Calculated properties

ωB97X-D3(BJ) run on gaseous AsBr⁺, doublet, cation of: arsenic monobromide finished: internuclear separation R(As–Br) = 2.164 Å